compound & case & method & remark & reverse reaction barrier [eV] \\
\hline
(2×1) Si(100) with Br on every dimer atom, one each & etch step (*Si)2(*SiBr)SiBr + F(g) → (*Si)2SiBrF + *SiBr• (F• breaking the Si-Si dimer bond), 1.18 nm² supercell & HSE06-D3(BJ)//r2SCAN+rVV10 & this method missed its lab check on barriers; a barrierless path may exist; a lower path may exist; its electronic state is in doubt; other bonds change too; semilocal DFT tends to lower or remove radicals' barriers; the etchant has already bound at the start; the path was followed in a higher electronic state; the saddle covers only part of the step; the saddle may be that of another motion & 0.87 \\